Computed values

Q: What does r2SCAN give for AcCoNi2 [R-3m]?
A: The mean atomic volume is 18.7 Å3/atom.

Q: What does derived from DFT (r2SCAN) give for Cs3Li2Al3TiF18 [R3m] (start: r²SCAN)?
A: The band gap of the r2SCAN starting point for G0W0 is 5.41 eV.

Task: estimate the r2SCAN result for beryllium chromite (BeCr2O4) [Fd-3m].
Answer: density ρ 4.78 g/cm3, ΔE vs. competing phases 54 meV/atom and E_coh 5.71 eV per atom
Measurements on BeCr2O4 (Pnma) find a density of 4420 kg/m³.

Q: What does r2SCAN give for CeMgCu4 [F-43m]?
A: The highest magnetic moment on any atom is 0.72 μB, the magnetization is 0.00 T, the spin polarization ratio at the Fermi energy (absolute value) is 0.00 % and the ferromagnetic stabilization energy relative to the lowest competing magnetic order is -28 meV per magnetic atom.

Task: estimate the r2SCAN+rVV10 result for MoSe4 [P2_1].
Answer: net magnetization 0.00 Bohr magnetons per atom

Task: estimate the r2SCAN result for ErNi4B [P6/mmm].
Answer: formation energy -0.50 eV per atom

Q: What does r2SCAN+rVV10 give for the (0001) face of CrNbSe4 [P3m1]?
A: The specific surface energy is 0.20 J/m².

Task: estimate the r2SCAN-L result for K2Pd3Ge [R-3m].
Answer: mean atomic volume 20.2 Å3/atom

Task: estimate the r2SCAN result for Li2Ti2VN5 [P-1].
Answer: mean atomic volume 10.8 Å3/atom

Task: estimate the r2SCAN+rVV10 result for HgCdS2 [P-4m2].
Answer: density ρ 6.19 g/cm3, ΔE vs. competing phases 26 meV/atom and E_coh 2.54 eV per atom

Q: What does r2SCAN give for Ca2In2O5 [Pnma]?
A: The modulus of rigidity (G) is 46 GPa and the Young modulus is 122 GPa.

Q: What does r2SCAN+rVV10 give for Cu4SnTe4 [P-1]?
A: The density ρ is 6.45 g/cm3, the ΔE vs. competing phases is 73 meV/atom, the E_coh is 3.40 eV per atom and the electronic DOS g(EF) is 0.29 per eV per atom.

Task: estimate the r2SCAN result for SrMo2O4 [P4/mmm] (NSP calculation).
Answer: density ρ 6.67 g/cm3, E_coh 5.78 eV per atom and electronic DOS g(EF) 0.521 per eV per atom

Q: What does r2SCAN+rVV10 give for the (1 1 0) face of Ba5Bi2O2 [P4/mmm]?
A: The specific surface energy is 0.63 J/m².

Q: What does r2SCAN give for TcNiSi2 [Pnma]?
A: The net magnetization is 0.00 Bohr magnetons per atom.

Task: estimate the r2SCAN result for the (310) surface of Ti4MnAl3 [P4/mmm].
Answer: specific surface energy 2.07 J/m²

Q: What does r2SCAN give for BaY3InSi2 [I4mm]?
A: The net magnetization is 0.00 Bohr magnetons per atom.

Task: estimate the r2SCAN result for titania (TiO2) [C2].
Answer: density ρ 3.13 g/cm3, ΔE vs. competing phases 101 meV/atom and E_coh 6.68 eV per atom
Measurements on TiO2 (phase not stated) find a cohesive energy of 6.45 eV per atom (heats of formation). Measurements on TiO2 (tetragonal) find a density of 4.25 g/cm³ (theoretical (fully dense)).

Q: What does r2SCAN give for Ba6Si [P-62m]?
A: The formation energy is -0.08 eV per atom.

Task: estimate the r2SCAN+U result for CoMnF6 [C2/c].
Answer: max. AM spin splitting 0.23 eV, average altermagnetic (AM) splitting of opposite-spin bands 0.055 eV and energy gain of the most stable altermagnetic configuration over the lowest non-altermagnetic one 1.0 meV per magnetic atom

Q: What does PET-MAD, harmonic, on a structure that the potential relaxed and DFT didn't give for AlTiNS2 [P-3m1]?
A: The lowest zone-center optical phonon frequency (MLIP, imaginary shown as negative) is 4 cm^-1, the ω_max(Γ) (MLIP, no LO-TO splitting) is 803 cm^-1, the lowest vibrational wavenumber among modes that double the unit cell (machine-learned force field, negative when imaginary) is 2 cm^-1, the imaginary soft-mode frequency from an ML potential (most negative value, 0 if none) is 0 cm^-1, the highest phonon frequency from a machine-learned interatomic potential is 803 cm^-1 and the first moment of the normalised phonon DOS from a machine-learned potential is 337 cm^-1.

Q: What does r2SCAN+rVV10 give for Zn3NiS5 [Pmn2_1]?
A: The mean atomic volume is 18.3 Å3/atom.

Task: estimate the HSE06 result for silver aluminium telluride (AgAlTe2) [I-42d].
Answer: theoretical electronic band gap 2.07 eV
Measurements on it find a band gap of 2.2 eV (chalcopyrite).

Q: What does r2SCAN+rVV10 give for the (1 -1 1) face of Cs8CrO5(N3)3F [P1] (NSP calculation) (remark: perhaps lowered by a distortion)?
A: The specific surface energy is 0.32 J/m².